- Al2NbO5 (space group P-1): r²SCAN V/N 11.3 A^3/atom
- FeCN2 (space group P63/mmc): HSE theoretical smallest direct gap 3.08 eV
- Ag2Ir2O5 (space group P2/m): r²SCAN ρ_calc 10.47 g/cc, E_coh 4.47 eV atom⁻¹, DOS(EF) 0.476 per eV per atom
- orthorhombic NbY2O5 (space group P212121, orthorhombic): r²SCAN V/N 13.4 A^3/atom
- monoclinic Cu2CaO3 (space group C2/c, monoclinic): r2SCANh E_f -1.59 eV atom⁻¹
- monoclinic InBe2Si2N5 (space group P21, monoclinic): r²SCAN ρ_calc 4.61 g/cc, ΔE vs. competing phases 66 meV/atom, E_coh 5.40 eV atom⁻¹
- trigonal Ni3TiSb4 (space group P-3m1, trigonal): r2SCAN+rVV10 E_f -0.34 eV atom⁻¹
- cubic Al8Cu23Hf (space group Fm-3m, cubic): r²SCAN net magnetization 0.00 μ_B/atom
- orthorhombic RhFeLa2Te6 (space group Cmcm, orthorhombic): r2SCAN+rVV10 site magnetic moment (max.) 3.26 μB, magnetization 0.15 T, modulus of the electron spin polarization P(EF) 8 %, E(lowest non-FM order) − E(FM) 92 meV per magnetic atom
- triclinic NbBi3O5 (space group P-1, triclinic): r2SCAN+rVV10 E_f -1.76 eV atom⁻¹
- monoclinic ScPdTe3 (space group C2/m, monoclinic): r2SCAN+rVV10 theoretical Eg 0.00 eV
- CaCu3SnTc3O12 (space group Pmmn): r2SCAN+U, by a search for non-collinear orders net magnetic moment (non-collinear calculation) 1.02 μB per formula unit
- monoclinic MgCN2 (space group C2/m, monoclinic): DD-RSH-CAM theoretical DD-RSH-CAM minimum direct gap minus fundamental gap 0.16 eV
- Hf3TiN5 (space group Cmcm): r²SCAN V/N 11.6 A^3/atom
- monoclinic HfFeNiO5 (space group Pc, monoclinic): r2SCAN+U ρ_calc 6.97 g/cc, ΔE vs. competing phases 65 meV/atom
- orthorhombic CuRuFeMnTi2 (space group Pmm2, orthorhombic): r²SCAN E_f -0.29 eV atom⁻¹
- orthorhombic AlYSr2O5 (space group Pbcn, orthorhombic): r²SCAN theoretical Eg 3.85 eV
- monoclinic SnBiBa3O4 (space group C2/m, monoclinic): r²SCAN ρ_calc 7.01 g/cc, ΔE vs. competing phases 160 meV/atom, E_coh 4.69 eV atom⁻¹, DOS(EF) 0.18 per eV per atom
- ZnCoSe2 (space group P-4m2): r2SCAN+rVV10 shear modulus μ 28 GPa, E-modulus 74 GPa
- monoclinic MnBiTeO6 (space group P21/c, monoclinic): r2SCAN+U theoretical smallest direct gap 1.62 eV
- cubic Pt6RhY4Ge6 (space group Im-3m, cubic): revTPSS E_f -1.03 eV atom⁻¹
- trigonal TaAgSb2Te6 (space group P3, trigonal): r2SCAN+rVV10 ρ_calc 7.23 g/cc, ΔE vs. competing phases 59 meV/atom, E_coh 3.36 eV atom⁻¹, DOS(EF) 0.34 per eV per atom
- defect chalcopyrite Al2ZnSe4: r²SCAN E_f -0.99 eV atom⁻¹
- MgZrSnO4 (space group Pc): r2SCAN+rVV10 ρ_calc 5.24 g/cc, ΔE vs. competing phases 99 meV/atom, E_coh 6.05 eV atom⁻¹